DFT results

[r²SCAN + one-dimensional multiphonon theory with HSE06 coupling] diamond cubic Si (space group Fd-3m), Rh on Si's site, net spin 1 μB at charge 0 and 0 μB at charge -1 (remark: such values missed their lab check badly, and real capture can be far faster): direct multiphonon capture cross-section at 300 K (electron capture at charge 0) = 3.4e-16 cm²